tetragonal Ca2BrF2 (space group I4/mmm, tetragonal)
functional: r2SCAN, for the best-conducting or the mean polarisation
remark: above a zero of ε1 at 0.43 eV that is too damped to count
ħω_p of the lowest plasmon (most conductive polarisation or polarisation average): 1.78 eV

tetragonal Ta2SrKO6 (space group P4/mmm, tetragonal)
functional: r2SCAN, for the best-conducting or the mean polarisation
ħω_p of the lowest plasmon (most conductive polarisation or polarisation average): 1.91 eV

ScO (space group Fm-3m)
functional: r2SCAN, for the best-conducting or the mean polarisation
ħω_p of the lowest plasmon (most conductive polarisation or polarisation average): 4.16 eV

tetragonal SnZn2Au2 (space group I4/mmm, tetragonal), wavelength: 633, thickness: 10
functional: PBEsol, for the best-conducting or the mean polarisation
ħω_p of the lowest plasmon (most conductive polarisation or polarisation average): 10.40 eV

tetragonal InCs2Te2Se2 (space group P-4m2, tetragonal)
functional: r2SCAN+rVV10, for the best-conducting or the mean polarisation
ħω_p of the lowest plasmon (most conductive polarisation or polarisation average): 2.51 eV

Li3Pd2Pt (space group P-6m2), wavelength: 633, thickness: 10
functional: r2SCAN, for the best-conducting or the mean polarisation
ħω_p of the lowest plasmon (most conductive polarisation or polarisation average): 8.06 eV

trigonal Al2Ga3Sc (space group P-3m1, trigonal)
functional: r2SCAN, for the best-conducting or the mean polarisation
ħω_p of the lowest plasmon (most conductive polarisation or polarisation average): 15.13 eV

tetragonal Cu3Te2 (space group P4mm, tetragonal)
functional: r2SCAN, for the best-conducting or the mean polarisation
ħω_p of the lowest plasmon (most conductive polarisation or polarisation average): 1.74 eV

cubic Sn3Sr (space group Pm-3m, cubic)
functional: r2SCAN, for the best-conducting or the mean polarisation
ħω_p of the lowest plasmon (most conductive polarisation or polarisation average): 13.38 eV

trigonal Au2Sb4Te3 (space group P-3m1, trigonal), wavelength: 633, thickness: 10
functional: PBEsol, for the best-conducting or the mean polarisation
ħω_p of the lowest plasmon (most conductive polarisation or polarisation average): 16.65 eV

Ca3Pt (space group Cmcm)
functional: r2SCAN, for the best-conducting or the mean polarisation
ħω_p of the lowest plasmon (most conductive polarisation or polarisation average): 9.70 eV

hexagonal Ga3Ca4Si5 (space group P-6m2, hexagonal)
functional: r2SCAN, for the best-conducting or the mean polarisation
remark: above a zero of ε1 at 1.79 eV that is too damped to count
ħω_p of the lowest plasmon (most conductive polarisation or polarisation average): 14.12 eV

LiZrRuRh (space group F-43m)
functional: r2SCAN+rVV10, for the best-conducting or the mean polarisation
ħω_p of the lowest plasmon (most conductive polarisation or polarisation average): 11.06 eV

tetragonal AlRu2Mg2 (space group I4/mmm, tetragonal), wavelength: 633, thickness: 10
functional: PBEsol, for the best-conducting or the mean polarisation
remark: above a zero of ε1 at 2.59 eV that is too damped to count
ħω_p of the lowest plasmon (most conductive polarisation or polarisation average): 18.43 eV

SrCu2Ga (space group R-3m), wavelength: 497, thickness: 10
functional: r2SCAN, for the best-conducting or the mean polarisation
ħω_p of the lowest plasmon (most conductive polarisation or polarisation average): 3.21 eV

cubic ReHf (space group Pm-3m, cubic)
functional: r2SCAN, for the best-conducting or the mean polarisation
ħω_p of the lowest plasmon (most conductive polarisation or polarisation average): 15.65 eV

SrPtZn (space group Pnma)
functional: r2SCAN, for the best-conducting or the mean polarisation
ħω_p of the lowest plasmon (most conductive polarisation or polarisation average): 6.85 eV

Hf2S3 (space group C2/m)
functional: r2SCAN, for the best-conducting or the mean polarisation
ħω_p of the lowest plasmon (most conductive polarisation or polarisation average): 20.92 eV

AgCu3Ga6O9 (space group P21/m), wavelength: 633, thickness: 10
functional: r2SCAN, for the best-conducting or the mean polarisation
ħω_p of the lowest plasmon (most conductive polarisation or polarisation average): 2.10 eV

tetragonal ThSi2 (space group I41/amd, tetragonal)
functional: r2SCAN, for the best-conducting or the mean polarisation
ħω_p of the lowest plasmon (most conductive polarisation or polarisation average): 15.59 eV

In2TiS2 (space group P-3m1)
functional: r2SCAN+rVV10, for the best-conducting or the mean polarisation
ħω_p of the lowest plasmon (most conductive polarisation or polarisation average): 8.11 eV

orthorhombic PtKSi (space group Pnma, orthorhombic), wavelength: 633, thickness: 10
functional: PBEsol, for the best-conducting or the mean polarisation
remark: above a zero of ε1 at 2.32 eV that is too damped to count
ħω_p of the lowest plasmon (most conductive polarisation or polarisation average): 8.96 eV

cubic BiSb (space group Fm-3m, cubic)
functional: r2SCAN+rVV10, for the best-conducting or the mean polarisation
ħω_p of the lowest plasmon (most conductive polarisation or polarisation average): 5.21 eV

Li2MgGa3 (space group R-3m)
functional: r2SCAN, for the best-conducting or the mean polarisation
remark: above a zero of ε1 at 1.00 eV that is too damped to count
ħω_p of the lowest plasmon (most conductive polarisation or polarisation average): 13.54 eV

ZrSiSb (space group P4/nmm)
functional: r2SCAN+rVV10, for the best-conducting or the mean polarisation
ħω_p of the lowest plasmon (most conductive polarisation or polarisation average): 17.72 eV

orthorhombic CuYSi2 (space group Cmcm, orthorhombic)
functional: r2SCAN, for the best-conducting or the mean polarisation
ħω_p of the lowest plasmon (most conductive polarisation or polarisation average): 16.47 eV

rhombohedral Al4Zr2C5 (space group R-3m, rhombohedral)
functional: r2SCAN, for the best-conducting or the mean polarisation
remark: above a zero of ε1 at 0.76 eV that is too damped to count
ħω_p of the lowest plasmon (most conductive polarisation or polarisation average): 19.95 eV

tetragonal NiTiNa2H6 (space group P4/mmm, tetragonal)
functional: r2SCAN+rVV10, for the best-conducting or the mean polarisation
ħω_p of the lowest plasmon (most conductive polarisation or polarisation average): 8.59 eV

rhombohedral Th2CSb (space group R-3m, rhombohedral)
functional: r2SCAN, for the best-conducting or the mean polarisation
ħω_p of the lowest plasmon (most conductive polarisation or polarisation average): 14.92 eV

hexagonal Ca3Li2N6 (space group P63/mcm, hexagonal)
functional: r2SCAN+rVV10, for the best-conducting or the mean polarisation
ħω_p of the lowest plasmon (most conductive polarisation or polarisation average): 3.95 eV

trigonal Zr2CTe2 (space group P-3m1, trigonal)
functional: r2SCAN+rVV10, for the best-conducting or the mean polarisation
ħω_p of the lowest plasmon (most conductive polarisation or polarisation average): 18.29 eV

rock-salt HfN (space group Fm-3m), wavelength: 633, thickness: 10
functional: r2SCAN, for the best-conducting or the mean polarisation
ħω_p of the lowest plasmon (most conductive polarisation or polarisation average): 3.57 eV